| Compound | Case | Theory | Remark | Result |
|---|---|---|---|---|
| self-trapped holes (a peroxide at charge +2) in amorphous InGaZnO4 (cooled at 3 K/ps) | on atoms within a few Å of an O site at the top of the valence band, originally bonded to Ga at 1.82 Å, Zn at 1.98 Å, Zn at 2.02 Å, Zn at 2.11 Å, Fermi level at the conduction band minimum, against the perfect film | HSE | a learned potential made the glass; not checked against measurements, and a related check on crystals missed; one site in one model | defect formation energy E^f[X^q] for q = +2 3.29 eV |
| H-terminated Si(100)-(2×1) (one H per dimer atom) | etch step (*Si)2(*SiH)CF + HF(g) → (*Si)(*SiH)CHF + *SiF (HF breaking the C-Si back bond; C in place of the reacting Si atom), cell area 1.18 nm² | HSE06-D3(BJ)//r²SCAN+rVV10 | r2SCAN+rVV10 missed its lab check on barriers | activation energy from the adsorbed state 1.84 eV; E(TS) − E(separated reactants) 1.51 eV; backward barrier 2.31 eV |
| gas-phase electron-impact dissociative ionization TaH2F3 + e⁻ → F⁺ + TaH2F2 + 2e⁻ | - | r²SCAN-D4//ωB97X-D3(BJ) | not checked against measurements | thermochemical threshold at 0 K 23.46 eV |
| clean strained-Si (001) surface (2×1, −1.5% in-plane strain) | reaction S (adatom) + Si (top layer) → S (top layer) + Si (adatom) (an adatom's exchange into the top layer), 2.29 nm² supercell | RPBE//r²SCAN+rVV10 | not checked against measurements; a bare dimer is flat rather than buckled in some state | energy of the products relative to the reactants 0.76 eV; reaction energy to the product, at the best site found 0.58 eV |